r²SCAN+U predicts that rhombohedral MnFe2TiO6 in R3, no. 146 has an energy of the lowest non-ferromagnetic order relative to the ferromagnetic state of -165 meV per magnetic atom.